DFT results

ordered Na₀.₈Li₀.₂I (space group R-3m, #166), neutral missing I atom (site 2 of 3), pure-element reservoirs, 30-atom supercell by r²SCAN -> formation enthalpy 4.01 eV
LaFeSi3 (space group I4mm), neutral Fe vacancy, 25-atom cell, from the pure elements by GGA-PBEsol -> formation enthalpy 2.12 eV
HfNbPtS₆ (space group P3m1, #156), neutral native Pt interstitial, pure-element reservoirs, 36-atom supercell by rMS-RPBEl (remark: doubtful: it includes the strain energy of another functional's geometry) -> formation enthalpy 1.00 eV
BaAl2S2Se2 (space group Cccm), neutral Se vacancy, 42-atom cell, from the pure elements by PBEsol+D3(BJ) (remark: doubtful: it includes the strain energy of another functional's geometry) -> formation enthalpy 3.47 eV
Nb2Sn2S7Se (space group P3m1), neutral Nb vacancy (next to 3 S and 3 Se), 36-atom cell, from the pure elements by HSE06+D3(BJ) (remark: doubtful: it includes the strain energy of another functional's geometry) -> formation enthalpy 4.54 eV
Fe₃Pt₄PdNi₄ (space group Pm, #6), neutral C interstitial, pure-element reservoirs, 24-atom supercell by PET-OMat-S (machine-learned potential) -> formation enthalpy 1.01 eV
Na₂TiF₆ (space group P-31m, #162), neutral missing F atom, pure-element reservoirs, 27-atom supercell by r²SCAN -> formation enthalpy 5.50 eV
ordered Sn₀.₁₂₅Ge₀.₈₇₅Se₀.₈₇₅Te₀.₁₂₅ (space group Pm, #6), neutral Cu interstitial, pure-element reservoirs, 32-atom supercell by MACE-MPA-0 (machine-learned potential) (remark: doubtful: it includes the strain energy of another functional's geometry) -> formation enthalpy 0.48 eV
Ta₄VCrC₄ (space group R-3m, #166), neutral H interstitial, pure-element reservoirs, 40-atom supercell by r²SCAN -> formation enthalpy -0.01 eV
Ca₂PtO₄ (space group Pbam, #55), neutral missing O atom (next to 4 Ca and 1 Pt), pure-element reservoirs, 28-atom supercell by HSE -> formation enthalpy 3.59 eV
Mg₂RhAl₄Ge₂ (space group C2/m, #12), neutral Rh antisite on the Ge site, pure-element reservoirs, 36-atom supercell by HSE (remark: doubtful: it includes the strain energy of another functional's geometry) -> formation enthalpy -1.79 eV
LiMnSb (space group P4/nmm), neutral Sb-on-Mn antisite, 24-atom cell, from the pure elements by PET-OMat-S (machine-learned potential) -> formation enthalpy 0.55 eV
TlGaF₆ (space group R-3, #148), neutral missing F atom, pure-element reservoirs, 32-atom supercell by GGA-PBEsol -> formation enthalpy 3.16 eV
Al₃B₃P₄As₂ (space group P3m1, #156), neutral missing As atom (4-fold site), pure-element reservoirs, 48-atom supercell by HSE (remark: doubtful: it includes the strain energy of another functional's geometry) -> formation enthalpy 1.96 eV
Al₆PAs₅ (space group Cm, #8), neutral Al antisite on the As site (site 2 of 3), pure-element reservoirs, 36-atom supercell by DFT-LDA (remark: doubtful: it includes the strain energy of another functional's geometry) -> formation enthalpy 3.72 eV
Ca₃Au₉Sn₂ (space group C2/m, #12), neutral Au antisite on the Sn site, pure-element reservoirs, 28-atom supercell by SG4 (remark: doubtful: it includes the strain energy of another functional's geometry) -> formation enthalpy 0.62 eV